bare (100) face of TiC, reaction HfCl4 → HfCl3* + Cl*, at a gas pressure of 10 Pa, in a 1.21 nm² simulation cell | transition-state theory on optB88-vdW//r2SCAN+rVV10 (remark: r2SCAN+rVV10 missed its lab check on sticking probabilities) | k_B T² d ln k/dT for the reaction from the adsorbed state at 250 °C: 1.59 eV | log10 k_fwd (k_fwd in s⁻¹, adsorbed reactant) at 250 °C: -1.6 | base-10 logarithm of the reverse rate coefficient in s⁻¹ at 250 °C: 11.1 | log10 of the gross forward rate per site in s⁻¹ at 250 °C, not corrected for the reverse reaction: -1.6
NiLuC2 (space group Amm2) | r2SCAN with spin–orbit coupling (remark: not checked against measurements; the lattice has imaginary phonons at 295 K in one or more functionals) | ρ₀λ product along a (constant mean free path approximation): 9.93 ×10⁻¹⁶ Ω m² | ρ₀λ product along b (constant mean free path approximation): 36.9 ×10⁻¹⁶ Ω m² | ρ₀λ product along c (constant mean free path approximation): 67.9 ×10⁻¹⁶ Ω m² | directionally averaged resistivity–mean free path product, constant-λ approximation: 21.1 ×10⁻¹⁶ Ω m²
amorphous HfO2 bearing 6.7 OH groups per square nanometer, C atom (in C3H7Cl2Si; bonded to 3 H and C) of reacted Si(nPr)Cl3 (split into C3H7Cl2Si (on O) and Cl (on Hf)), 0.84 nm⁻² coverage | PBEsol ΔSCF on r2SCAN+rVV10 geometries (remark: not checked against measurements; one small patch, and a learned potential made the glass; other products may be lower) | core-level C 1s binding-energy shift (relative to C bonded to 3 H and C in gaseous Si(nPr)Cl3): -1.33 eV
a-SiCN:H (21 at.% H, Si46N32C26H28), one Xe atom | transition-state theory on r2SCAN on r2SCAN+rVV10 geometries (remark: not checked against measurements; the glass is a bond-switching model; uncertain by an order of magnitude or more; a real film may be far more permeable; in some cells counted from a lower form of the glass, or the gas only turns or shifts at the saddle) | log10 of the permeation coefficient in mol/(m·s·Pa) (low-pressure limit, 25 °C, median of 5 cells): -97.7 | log10 of the permeation coefficient in mol/(m·s·Pa) (low-pressure limit, 200 °C, median of 5 cells): -67.0 | log10 of the permeation coefficient in mol/(m·s·Pa) (low-pressure limit, 400 °C, median of 5 cells): -51.4
amorphous InGaZnO4, O atom (neighbours Zn at 1.94 Å (which has 5 O), Zn at 2.06 Å (4 O), In at 2.08 Å (5 O), In at 2.17 Å (5 O)), defect-free, quenched sample 1 | HSE06 ΔSCF on r2SCAN geometries (remark: not checked against measurements; a learned potential made the glass) | O 1s XPS binding energy shift vs. the mean over O atoms in the defect-free film: -0.02 eV
orthorhombic PtSi (space group Pnma) | RPBE (remark: not checked against measurements; the lattice has imaginary phonons at 295 K in one or more functionals) | ballistic-limit conductance per cross-sectional area, current crossing the (001) plane: 0.391 ×10¹⁵ S/m² | ballistic-limit conductance per cross-sectional area, current crossing the (100) plane: 0.438 ×10¹⁵ S/m² | ballistic-limit conductance per cross-sectional area, current crossing the (010) plane: 0.427 ×10¹⁵ S/m² | ballistic-limit conductance per cross-sectional area, current crossing the (110) plane: 0.436 ×10¹⁵ S/m² | ballistic-limit conductance per cross-sectional area, current crossing the (101) plane: 0.440 ×10¹⁵ S/m² | ballistic-limit conductance per cross-sectional area, current crossing the (011) plane: 0.431 ×10¹⁵ S/m²
surface reaction Zn(C2H5)2(ads) + MoF5(ads) → Zn(C2H5)2F(ads) + MoF4(ads) on Mo(110) | r2SCAN+rVV10//rev-vdW-DF2 (remark: this method puts whole depositions too far uphill; a bond is so stretched that an adsorbate may be little more than its pieces) | ΔE_rxn (species adsorbed separately): -0.39 eV
polar o-ZrO2 co-doped on the cation sublattice with La (3.12%) and Ta (3.12%), mechanically free, single Zr30LaTaO64 SQS, monodomain, long axis as 1, polarization as 3, sign of P taken from the fluorite reference | DFT (LDA) (remark: not checked against measurements) | stiffness matrix element C44: 85 GPa | stiffness matrix element C55: 90 GPa | stiffness matrix element C66: 126 GPa